First-principles data

* Mg2PtGaO6 (space group R3, #146): r2SCAN+D3(BJ) average DOS within approximately ±0.4 eV of the Fermi level 0.436 states/eV per atom
* (10-10)-oriented YPo surface (space group Fm-3m, #225), thickness t = 7.6 Å: TM average DOS within approximately ±0.2 eV of the Fermi level 0.757 states/eV per atom